Simulation summary

| Crystal | Space group | Case | Theory | Result |
|---|---|---|---|---|
| BaFe$_2$P$_2$I$_2$ | Immm, No. 71 | ferromagnetic configuration | DFT-PBEsol | near-Fermi-level density of states (DOS, window half-width ≈ 0.4 eV) 0.560 states/eV per atom; spin polarization P close to the Fermi level -12.85 %; maximum atom-resolved spin moment 1.209 Bohr magnetons |
| SnSiO4 | Cmmm | - | HSE06@PBE | calculated VBM–CBM gap 3.66 eV |